Simulation summary

* TiCu2Au3 in No. 123: r2SCAN meta-GGA imaginary part of the interband dielectric function at 3 eV 12, imaginary part of the interband dielectric function at 5 eV 6.3
* AuSn in Cmcm: r2SCAN meta-GGA first-neighbor distance r(Au–Sn) 2.82 angstrom